Simulation summary

[SOGGA] orthorhombic Pd2Pt2SiGe (Imma, #74): ΔHf = -0.60 eV/atom
[PBEsol] orthorhombic WAs (Cmcm, #63): ΔHf = 0.11 eV/atom